Calculated properties

[PBEsol ΔSCF on r²SCAN+rVV10 geometries] a-SiO2 functionalized with OH at 4.1 groups/nm², surface O atom (bonded to Si, and to C of the adsorbate; accepting an H bond from O; 0.9 Å below the adsorbate-free surface's top heavy atom) beside reacted HCHO (inserted into a surface Si-O bond), adsorbed at a surface density of 0.69 × 10¹⁴ per cm² (remark: its lab check passed, but had no case like this; one small patch, and a learned potential made the glass; the surface is metastable, as it has a lower form; other products may be lower): O 1s binding energy (referenced to the vacuum level of the adsorbate-free surface, calibrated to one measured line) = 538.83 eV, O 1s binding energy shift relative to the substrate peak = 0.67 eV